Computed values

* pristine bixbyite Y2O3(111), etch step Cl2(g) → Cl (on 1 O) + Cl (on 3 Y) (Cl2 breaking its Cl-Cl bond), 1.94 nm² supercell: RPBE//r2SCAN+rVV10 (remark: not checked against measurements) reaction energy of the same dissociation, from separated reactants to the lowest product found (bonding may differ from the equation) -1.77 eV
* the aqueous cleavage of the Si-N bond of SiF2-NH in the ring SiF2NH(SiH2NH)3 (a cluster model of silicon nitride) by HF, 3 further explicit waters, etchant at 1 mol/L, associative path: ωB97M-V/C-PCM//B3LYP-D4 (remark: this method missed its lab check; the change with temperature is unreliable; ωB97M-V's Si-N barriers are far below those from measured etch rates) base-10 logarithm of the per-bond Eyring rate in s⁻¹ at 80 °C and an etchant concentration of 1 mol L⁻¹ 4.5
* hydroxyl-covered (0001) face of alpha-Al2O3 bearing 15.3 bridged OH groups per square nanometre, C atom (in C6H6N; bonded to H and 2 C; one of 5 alike) of the adsorbed product of the step OH* + aniline → NHPh* + H2O, θ = 0.73 nm⁻²: HSE06 ΔSCF on r2SCAN+rVV10 geometries (remark: not checked against measurements; the product may have lower forms) core-level C 1s binding-energy shift (relative to C bonded to H and 2 C in gaseous aniline, C-C 1.39 to 1.40 Å) -1.49 eV
* vanadium aluminum carbide (V2AlC) [P6_3/mmc, hexagonal], MAX phase, relaxed shear along [1-100] on (0001): r2SCAN strain along the plane normal under 13.1% shear 1.8 %, strain along the plane normal under 14% shear 2.0 %
* a-In–Ga–Zn–O with cation ratio In:Ga:Zn = 10:1:1, O atom (bonded to 4 In; 3.90 Å from the defect) at an O vacancy with one H 3.6 Å away (charge -1; as H on metal; the missing O was bonded to 3 In and 1 Zn; the metals nearest to the vacant site are In at 1.7 Å, In at 2.0 Å, In at 2.3 Å, In at 3.5 Å and In at 3.9 Å): HSE06 on r2SCAN geometries (remark: such values missed their lab check; a learned potential made the glass; it may ionize in a larger cell; metals trap two of the electrons, and in HSE06 such forms are almost never as stable as charge +1) NQCC C_Q for ¹⁷O 1.71 MHz
* wurtzite gallium nitride, P at an interstitial site, neutral spin-1/2 defects at 1×10²⁰ cm⁻³, direction-averaged: HSE06 (partly with r2SCAN force constants) + T-matrix and Boltzmann transport (remark: the same calculation in r2SCAN missed its lab check; leaves out scattering by the defect's spin or reorientation; from a small supercell, whose images affect the defect strongly) lattice thermal conductivity reduction at 300 K 57 %, 300 K thermal resistivity rise due to defects 5.6 m K/kW
* reaction N2H4* → 2 NH2* on Ru(10-15) precovered with 1.8 PhEt per nm², 1.69 nm² cell, PhEt: ethylbenzene: harmonic transition-state theory on RPBE//rev-vdW-DF2 log₁₀ of the forward rate constant kf (s⁻¹) at 200 °C 7.4, log₁₀ of the forward rate constant kf (s⁻¹) at 300 °C 8.4, log₁₀ of the forward rate constant kf (s⁻¹) at 400 °C 9.2, 300 °C reverse rate constant per site at unit coverages, log10(k/s⁻¹) -14.3
* SiH2Cl(ads) on Si-terminated t-WSi2(112) (Cl precoverage = 8.0 nm⁻²), 1.24 nm² surface supercell: RPBE//rev-vdW-DF2 (remark: the same calculation in rev-vdW-DF2 missed its lab check on clean surfaces; the surface itself rearranges; the layer rearranges into a higher form than its reference, and a lower one may exist; the layer has a lower arrangement that the search missed; may include a further rebuilding of the surface) formation energy E_f with respect to gaseous SiH4, HCl and H2 0.09 eV, change in adsorbate binding energy from the clean surface (positive = weakened, negative = strengthened) 1.29 eV
* Ge dangling bond (backed by two Ge and one Si) with added SH near the interface of SiO2 on relaxed Si0.25Ge0.75(001), 0.5 angstroms inside the Si0.25Ge0.75 from interface 2: HISS (remark: one site in one model; one charge is only metastable; a lower structure may be missing; the passivant also bonds to other atoms; its depth differs with its charge; the same calculation in HSE06 missed its lab check) thermodynamic charge transition level ε(+2/0) referenced to the Si0.25Ge0.75 valence band maximum -0.54 eV
* IrSi [Pnma], K on Ir's site, rich limits set by the pure elements or spontaneous vacancies, ignoring other compounds: PBEsol on r2SCAN geometries (remark: not checked against measurements) solution energy of K under Ir-rich conditions, relative to bulk K 5.42 eV, solution energy of K under Si-rich conditions, relative to bulk K 3.97 eV
* rutile tin dioxide, Ni-for-Sn substitution, charge -1, spin 3/2, about D2h symmetry, nucleus: Sn with 6 O at 2.05 to 2.09 Å, 3.67 Å from the atom with the most spin, mean of 4 alike: r2SCAN on HSE06 geometries (remark: the ground state is unsure) ∫(ρ↑ − ρ↓) dV over the atom's Voronoi cell 0.001 electrons
* tungsten (W) [Pm-3n, cubic], Si diffusing interstitially: r2SCAN (remark: not checked against measurements; activation energies built on it missed their lab check) migration energy for three-dimensional diffusion 0.21 eV
* a-GaZnO (Ga:Zn = 1:1), O atom (neighbours Ga at 1.82 Å (which has 4 O), Ga at 1.90 Å (3 O), Zn at 1.96 Å (4 O); 3.5 Å from the defect) at an O vacancy (charge 0; the missing O was bonded to 3 Ga; nearest metals Ga at 1.5 Å, Ga at 1.9 Å, Ga at 2.1 Å, Zn at 3.2 Å and Zn at 3.6 Å): HSE06 ΔSCF on r2SCAN geometries (remark: not checked against measurements; a learned potential made the glass; includes a lasting rearrangement of the glass) core-electron binding energy shift ΔCEBE of O 1s from the O mean in the defect-free film -0.24 eV
* pristine Rh(111), surface Rh atom (bonded to 9 Rh, and to Br of the adsorbate; 0.1 Å above the adsorbate-free surface's top heavy atom; one of 3 alike) beside intact adsorbed SiBr4, θ = 1.01 nm⁻²: PBEsol ΔSCF on r2SCAN+rVV10 geometries (remark: its lab check passed, but had no case like this; at best metastable, as a reacted form is lower) binding energy of the Rh 3d5/2 photoemission line (zero at the Fermi level, calibrated using one measured line) 306.85 eV, EB(Rh 3d5/2) − EB(substrate Rh 3d5/2) -0.37 eV
* hydroxylated α-cristobalite SiO2(101) (single silanols, 4.9 OH/nm²), band of the symmetric C-H stretch of CH3 bonded to Si (3 modes per cell) at the reacting site before the step O-SiMe3* + [AlMe2(OiPr)]2 → O-Al2Me3(OiPr)2* + SiMe4 (earlier: SiMe3(NMe2) binds at O-H and loses NMe2 as HNMe2), 1.6 nm² supercell: r2SCAN+rVV10 (remark: such values missed their lab check in r2SCAN+rVV10) intensity-weighted centroid of the harmonic frequencies 3008 cm^-1, anharmonic frequency (Morse estimate) 2882 cm^-1, harmonic frequency of the deuterated isotopologue (D replacing H) 2162 cm^-1
* non-crystalline InGaZnO4, O atom (bonded to 1 In and 3 Ga; to 1 In and 2 Ga without the defect; 3.43 Å from the defect) at an O vacancy holding one H (charge -1; as H on metal; the missing O was bonded to 1 In, 1 Ga and 1 Zn; nearest metals Ga at 1.7 Å, Zn at 1.7 Å, In at 2.4 Å, Ga at 2.6 Å and In at 2.9 Å): r2SCAN (remark: not checked against measurements; a learned potential made the glass; it may ionize in a larger cell; metals trap two of the electrons, and in HSE06 such forms are almost never as stable as charge +1; without the cell's charged background, about 0.2 eV higher per unit of positive charge; with the core hole its sign may differ) O 1s XPS binding energy shift (initial-state approximation) referenced to the mean of all O sites in the defect-free film -0.16 eV, ΔEB(O 1s, initial state) with respect to the same site in the defect-free cell -0.05 eV
* perovskite SrHfO3 with 1 Ge for Hf in 8 formula units, stress-free, space group P-1: PBEsol (remark: not checked against measurements; functionals give different space groups) min. optical phonon freq. at Γ (40 atoms/cell, no NAC) 53 cm^-1, Gamma-point frequency of the top optical branch (40-atom cell, nonanalytic term omitted) 829 cm^-1
* free-standing (101) slab of tetragonal (P42/nmc) Hf0.5Zr0.5O2 with 6 cation layers, indexed on a 3.6 × 3.6 × 5.2 Å cell, Hf and Zr in alternate planes, with 2 H2O taken up on each face, doped with 1 Sr for Hf and 1 O vacancy per 45 Å² cell, dopants in the middle layers: r2SCAN+rVV10 (remark: not checked against measurements; sensitive to the arrangement of H; the k-mesh can miss a band edge) ionization potential, face with the higher vacuum level before doping 6.96 eV, surface ionization energy, face with the lower undoped-film vacuum level 6.73 eV, EA, face with the higher undoped vacuum level 2.43 eV, electron affinity at the face with the lower pre-doping vacuum level 2.20 eV, calculated bandgap (counting any surface states) 4.53 eV
* amorphous In-Ga-Zn oxide (In:Ga:Zn = 1:3:2), O atom (of a hydroxyl; neighbours Ga at 1.92 Å (which has 5 O), In at 2.18 Å (5 O); H at 0.980 Å; 0.98 Å from the defect) at interstitial H (charge +1; as a hydroxyl; nearest metals Ga at 2.5 Å, In at 2.6 Å, Zn at 2.7 Å, Ga at 2.9 Å and Ga at 3.3 Å), 1 eV broadening, energy scale calibrated to ZnO's measured peak: r2SCAN with half a core hole (remark: such values missed their lab check; a learned potential made the glass) photon energy at which the O K-edge absorption cross section first reaches 0.25 Mb 533.63 eV, O K-edge XAS intensity-weighted average energy (IWAE, 528–548 eV) 540.16 eV, 1st peak energy in O K-XANES (of 2 peaks) 537.4 eV, position of the 2nd of 2 oxygen K-edge absorption peaks 540.2 eV
* diamond cubic silicon [Fd-3m, cubic], pair made of a substitutional Ag dopant and H at an interstitial site, charge 0, spin 1, about C3v symmetry, nucleus: H with 1 Si at 1.49 Å and 1 Ag at 1.96 Å, part of the defect, 3.16 Å from the atom with the most spin: DD-PBE0 on HSE06 geometries (remark: not fully relaxed) isotropic component of the ¹H hyperfine tensor -0.10 MHz, T(¹H) (A∥ = A_iso + 2T) 0.60 MHz, ∫(ρ↑ − ρ↓) dV over the atom's Voronoi cell 0.038 electrons
* InAl7N8 [Cm], Pd on Al's site, an ordered alloy, on the 2a site with 4 N neighbours at a mean 1.91 Å, with the pure elements as reservoirs: rev-vdW-DF2 with HSE06 band edges (remark: not checked against measurements) formation energy for EF in the middle of the band gap 7.05 eV, equilibrium charge state for a mid-gap Fermi level 0.00 e
* MgF2(110) facet, ligand transfer F* + SiHCl(CH3)2 → Cl* + SiHF(CH3)2, which hands Cl to a top Mg atom (originally bonded to 5 F), surface unit cell of 1.58 nm²: r2SCAN+rVV10 (remark: not checked against measurements; the ligand ends on another atom) reaction energy from the strongest-bound state located to the separated products 1.30 eV
* unpassivated RuAl(110) surface, etch step CH3F(g) → CH (on 2 Al and 2 Ru) + F (on 1 Al) + 2 H (each on 1 Al and 2 Ru) (CH3F breaking its C-F bond), surface unit cell of 1.00 nm²: transition-state theory on rev-vdW-DF2//r2SCAN+rVV10 (remark: not checked against measurements; its electronic state is in doubt; other bonds change too; r2SCAN+rVV10's magnetism here may be an artefact; the saddle may be that of another motion) log10 of the rate of passing over the activation barrier in s⁻¹ per available site, gas reactant at 1 Torr, 25 °C 0.2, log10 of the rate of passing over the activation barrier in s⁻¹ per available site, gas reactant at 1 Torr, 250 °C 1.3, log10 of the rate of passing over the activation barrier in s⁻¹ per available site, gas reactant at 1 Torr, 600 °C 2.2, log10 k (k in s⁻¹) at 25 °C, starting from the adsorbed state 6.3, log10 k (k in s⁻¹) at 250 °C, starting from the adsorbed state 8.9, log10 k (k in s⁻¹) at 600 °C, starting from the adsorbed state 10.4
* V_Ga near the interface of Al2O3 with the (110) face of In0.5Ga0.5As, d = 1.0 Å from interface 1 on the In0.5Ga0.5As side, upper In0.5Ga0.5As (110) face contacting Al2O3, 3×As + 1×O coordination: r2SCAN (remark: one site in one model; one charge is only metastable; the defect moves or rebonds away from this site; includes a wider rearrangement of the stack; not converged with the cell's size; the same calculation in HSE06 missed its lab check) thermodynamic charge transition level ε(+3/+2) referenced to the In0.5Ga0.5As valence band maximum -0.36 eV, thermodynamic charge transition level ε(+3/+1) referenced to the In0.5Ga0.5As valence band maximum -0.48 eV, thermodynamic charge transition level ε(+2/+1) referenced to the In0.5Ga0.5As valence band maximum -0.59 eV, thermodynamic charge transition level ε(+1/0) referenced to the In0.5Ga0.5As valence band maximum 0.33 eV
* polar orthorhombic (Pca21) HfO2 with Na on 6.25% of the cation sites and compensating vacancies on 4.69% of the O sites, stress-free, one quasi-random Hf30Na2O61 cell, lowest unconstrained path found for polarization reversal in 32 formula units: HSE06 on r2SCAN+rVV10 geometries (remark: not checked against measurements; the path passes a structure below both polar states) switching barrier Eb 6.6 meV per formula unit
* Ge dangling bond (backed by two O and one Ge) with added OH near the interface of GeO2 on Ge(001) (model 2), at a depth of 1.2 Å in amorphous GeO2 from interface 1: HSE06 (remark: one site in one model) net spin magnetic moment in charge state 0 0.00 μ_B
* the aqueous cleavage of the Si-N bond of SiF3-NHSiH3 (a cluster model of silicon nitride) by OH⁻, no further explicit waters, etchant at 1 mol/L, associative path: LC-ωPBE-D3(BJ)/SMD//B3LYP-D4 (remark: this method missed its lab check; with so few waters the barrier may be far off; ωB97M-V's Si-N barriers are far below those from measured etch rates) ΔG‡ at 25 °C (maximum rise in G from the reactants or any prior minimum) 115.8 kJ/mol, base-10 logarithm of the per-bond Eyring rate in s⁻¹ at 25 °C and an etchant concentration of 1 mol L⁻¹ -7.5
* β-gallium oxide [C2/m, monoclinic], pair made of a Be-for-Ga substitution and a Sn-for-Ga substitution, q = +1, S = 1/2, at the Ga site with 4 O neighbors (avg. 1.84 Å) and the Ga site with 6 O neighbors (avg. 2.00 Å), approximately Cs symmetry: DD-PBE0 on HSE06 geometries combined contribution of all beryllium atoms to the net spin magnetisation -0.01 electrons, combined contribution of all gallium atoms to the net spin magnetisation -0.01 electrons, combined contribution of all oxygen atoms to the net spin magnetisation 1.02 electrons, combined contribution of all tin atoms to the net spin magnetisation 0.00 electrons
* germanium (Ge) [Fd-3m, cubic], ordered alloy with Zn on 1 of 16 Ge sites, charge-neutral Ge15Zn cell with F-43m symmetry, under [111] uniaxial tensile stress, remaining stresses zero: HSE06 on r2SCAN geometries (remark: on a coarse k-mesh that may miss the band edges) HOMO–LUMO gap at the maximum r2SCAN stress (zero if the dopant introduces carriers) 0.00 eV
* Zr substituting for Ni at the Σ5 (210)[001] symmetric tilt grain boundary in CsCl-type NiAl, 88-site bicrystal, 5.7 Å wide at its narrowest, GBs every 14 Å, one Zr atom per 0.37 nm² of GB, strained along the GB normal at 0 K with lateral lattice constants fixed, ε = 0 at the pristine bicrystal length, positive = tensile: r2SCAN (remark: a rearranged structure's, as it has already given way in part) normal stress σn (ε = 12%) 8.7 GPa, normal stress σn (ε = 15%) 12.4 GPa, normal stress σn (ε = 16.5%) 13.9 GPa, normal stress σn (ε = 17.25%) 14.5 GPa, normal stress σn (ε = 24%) 9.7 GPa, normal stress σn (ε = 27%) 10.0 GPa
* MgO [Fm-3m], N on O's site next to Ti on Mg's site, charge 0, spin 1/2, about C4v symmetry, nucleus: N with 1 Ti at 1.89 Å and 5 Mg at 2.12 to 2.16 Å, part of the defect, 1.89 Å from the atom with the most spin: HSE06 ¹⁴N principal hyperfine coupling constant (smallest in magnitude) -2.25 MHz, principal component of A(¹⁴N) with the second-largest magnitude -4.09 MHz, principal ¹⁴N hyperfine coupling constant of largest magnitude -4.09 MHz, core spin-polarisation contribution to the ¹⁴N Fermi contact term 2.01 MHz
* RP-phase Sr4Ti3O10 co-doped with 1 La at the Sr site and 1 Sc at the Ti site per 2 f.u., lowest-energy ordering found, relaxed to zero stress, SG P1, in-plane axes of the ideal Ruddlesden-Popper cell labeled a ≤ b: PBEsol (remark: not checked against measurements; the Ruddlesden-Popper cell can't hold tilts that may lower it; the cell is polar, so this may be a frozen ferroelectric's response; includes local shifts around the defects) ionic dipole moment per unit volume from formal charges 5.3 μC cm⁻²